Simulation summary

According to hybrid DFT (HSE06), nitrogen at the oxygen position adjacent to niobium at the hafnium position in monoclinic HfO2 (P2_1/c) (charge -1, spin 1/2, on the O site with 4 Hf at a mean 2.20 Å, about C1 symmetry, nucleus: O with 3 Hf at 2.13 to 2.25 Å and 1 Nb at 2.17 Å, 2.17 Å from the atom with the most spin) has an isotropic ¹⁷O hyperfine coupling a of 0.24 MHz, an axial ¹⁷O hyperfine coupling b (A∥ = a + 2b) of -2.72 MHz, a net spin on the atom (in its Voronoi cell) of 0.022 electrons and a net p spin on the atom (in its PAW sphere) of 0.003 electrons.